| Formula | Symmetry | Case | Method | Remark | ΔE_sub [eV] |
|---|---|---|---|---|---|
| HfZrTi2N4 | I-4m2 | V substituting for Ti (site 2 of 2), 1 in 8 | WC | doubtful: it includes the strain energy of another functional's geometry | 1.63 |
| ScS | R-3m | selenium-for-sulfur substitution, +3% biaxial strain in the (111) plane, 1/16 doping | GGA-PBE | - | 0.51 |
| WTaSe4 | P-6m2 | niobium-for-tantalum substitution, 1/4 substitution | PET-OMat-S (machine-learned potential) | doubtful: it includes the strain energy of another functional's geometry | -0.08 |
| Au5Sb | R32 | phosphorus-for-antimony substitution, 1/4 substitution | TPSS | doubtful: it includes the strain energy of another functional's geometry | 0.95 |